Calculated properties

HSE06//r2SCAN+rVV10 run on GaN(10-10) whose top Ga and N atoms carry one OH and one H respectively, after F has displaced 1.0 OH per nm², 0.99 nm² cell finished: highest occupied state of the slab's upper half relative to the vacuum level = -7.33 eV, lowest empty level of the top half of the slab, measured from vacuum = -3.50 eV